DFT results

formula, theory, remark, E_ads(step foot) relative to the gas-phase atom (negative = exothermic) [eV]
"a single Mo adatom at a close-packed step, with Ti in every second site of its edge, of Mo(110)", RPBE, "the same calculation in r2SCAN+rVV10 missed its lab check on metal adatoms; the adatom is metastable, as it's lower once it enters or rearranges the surface; the added element's arrangement is assumed", -5.304
lone rhodium adatom at an A step on Rh(111) whose edge has ruthenium in every second site, r2SCAN+rVV10, this method missed its lab check on metal adatoms; the slab's magnetism may be an artefact; the added element's arrangement is assumed, -5.522
"single copper adatom at the B-type step edge, with its triangular microfacet, on gold (111)", PBEsol, the same calculation in r2SCAN+rVV10 missed its lab check on metal adatoms, -3.643
isolated Au adatom at a close-packed step edge of Cu(100), r2SCAN+rVV10, this method missed its lab check on metal adatoms, -4.151
isolated Ti adatom at the A-type step (square microfacet) of Ni(111), r2SCAN+rVV10, this method missed its lab check on metal adatoms, -5.751
lone iridium adatom at an A step on Ir(111) whose edge has manganese in every second site, PBEsol, "the same calculation in r2SCAN+rVV10 missed its lab check on metal adatoms; the adatom is metastable, as it's lower once it enters or rearranges the surface; the added element's arrangement is assumed", -7.763
isolated Ir adatom at a close-packed step edge of Ta(110), RPBE, the same calculation in r2SCAN+rVV10 missed its lab check on metal adatoms, -7.973
single adsorbed Ru atom at a B step on Ru(0001) with a triangular microfacet and an ordered In in every third edge site, r2SCAN+rVV10, "this method missed its lab check on metal adatoms; the adatom is metastable, as it's lower once it enters or rearranges the surface; the program warned about an electronic state; functionals disagree on its spin; the slab's magnetism may be an artefact; the added element's arrangement is assumed", -5.801